Simulation summary

Formula, Case, Functional, Remark, "Vertical transition level relative to the valence band maximum of GaN, q = +1 → 0 [eV]", "Reorganization energy in the final charge state, q = +1 → 0 [eV]", "Vertical transition level relative to the valence band maximum of GaN, q = 0 → +1 [eV]", "Reorganization energy in the final charge state, q = 0 → +1 [eV]", ΔQ = (Σ mi ΔR_i²)^½ between charge states +1 and 0 [amu^½ Å]
an O vacancy near the interface of SiO2 on GaN(1-100), "0.7 Å into the amorphous SiO2 from interface 1, at a site bonded to 1 Ga + 1 Si", DFT-HSE06, one site in one model; this method missed its lab check; includes rebonding, 3.69, 2.49, 0.04, 1.16, 7.1